DFT results

Formula	Space group	Case	Functional	Result
Cu3PSe2S2	Pmn21, #31	Cu-site Rh	the study of a defect (r2SCAN, against HSE06's band edges)	defect formation energy (DFE) with E_F at the center of the band gap, under defect-favoring growth conditions 2.55 eV; mid-gap defect formation energy minimised over sites and allowed chemical potentials 2.55 eV
cubic cadmium(II) selenide	F-43m, #216	P in an interstitial position	the study of a defect (r2SCAN, against HSE06's band edges)	defect formation energy (DFE) with E_F at the center of the band gap, under defect-favoring growth conditions 2.51 eV; interstitial E_f at E_F = E_g/2 (elemental chemical potential) 2.51 eV
ordered Sb2Se2.25S0.75	P-1, #2	Sb-site Pt	the study of a defect (r2SCAN+rVV10, against HSE06's band edges)	defect formation energy (DFE) with E_F at the center of the band gap, under defect-favoring growth conditions 1.08 eV
CuHgInTe3	Cm, #8	Te-site Sb	the study of a defect (r2SCAN+rVV10, against HSE06's band edges)	defect formation energy (DFE) with E_F at the center of the band gap, under defect-favoring growth conditions 0.42 eV
MgHg2Cd2Te5	I-4m2, #119	Cl in an interstitial position	the study of a defect (r2SCAN+rVV10, against HSE06's band edges)	defect formation energy (DFE) with E_F at the center of the band gap, under defect-favoring growth conditions 1.77 eV; interstitial E_f at E_F = E_g/2 (elemental chemical potential) -0.59 eV
ZnGeO3	Pnma	Fe on Ge's site	the study of a defect (r2SCAN, against HSE06's band edges)	defect formation energy (DFE) with E_F at the center of the band gap, under defect-favoring growth conditions 0.87 eV
Cd3BeS4	I-42m, #121	Be-site Al	the study of a defect (r2SCAN, against HSE06's band edges)	defect formation energy (DFE) with E_F at the center of the band gap, under defect-favoring growth conditions -0.84 eV; mid-gap defect formation energy minimised over sites and allowed chemical potentials -0.84 eV
Ca4GeN4	P21/c, #14	Mg in an interstitial position	the study of a defect (r2SCAN, against HSE06's band edges)	defect formation energy (DFE) with E_F at the center of the band gap, under defect-favoring growth conditions 2.00 eV; interstitial E_f at E_F = E_g/2 (elemental chemical potential) 1.20 eV
Ag2MgSiSe2S2	C2, #5	Mg-site Al	the study of a defect (r2SCAN, against HSE06's band edges, with one trapped carrier's self-interaction removed)	defect formation energy (DFE) with E_F at the center of the band gap, under defect-favoring growth conditions 0.58 eV
Pb2SbI	R-3m, #166	Ni in an interstitial position	the study of a defect (r2SCAN+rVV10, against HSE06's band edges)	defect formation energy (DFE) with E_F at the center of the band gap, under defect-favoring growth conditions 1.33 eV; interstitial E_f at E_F = E_g/2 (elemental chemical potential) 1.00 eV
YZrO3	C2, #5	H in an interstitial position	the study of a defect (r2SCAN, against HSE06's band edges)	defect formation energy (DFE) with E_F at the center of the band gap, under defect-favoring growth conditions -0.25 eV
melilite-type La2Be2GeO7	-	F in an interstitial position	the study of a defect (r2SCAN, against HSE06's band edges)	defect formation energy (DFE) with E_F at the center of the band gap, under defect-favoring growth conditions 0.83 eV; interstitial E_f at E_F = E_g/2 (elemental chemical potential) -2.46 eV
alpha-germanium	-	substitutional Rh	the study of a defect (r2SCAN, against HSE06's band edges)	defect formation energy (DFE) with E_F at the center of the band gap, under defect-favoring growth conditions 1.58 eV
AgHg2AlS4	I-42m, #121	Al-site Fe	the study of a defect (r2SCAN, against HSE06's band edges)	defect formation energy (DFE) with E_F at the center of the band gap, under defect-favoring growth conditions 0.27 eV
alpha-quartz SiO2	P3221	interstitial Na	the study of a defect (r2SCAN, against HSE06's band edges, with one trapped carrier's self-interaction removed)	defect formation energy (DFE) with E_F at the center of the band gap, under defect-favoring growth conditions -0.11 eV; interstitial E_f at E_F = E_g/2 (elemental chemical potential) -1.06 eV
Cd2Sn2SbAs3	C2, #5	Sn-site Cr	the study of a defect (r2SCAN+rVV10, against HSE06's band edges)	defect formation energy (DFE) with E_F at the center of the band gap, under defect-favoring growth conditions 1.47 eV; mid-gap defect formation energy minimised over sites and allowed chemical potentials 1.47 eV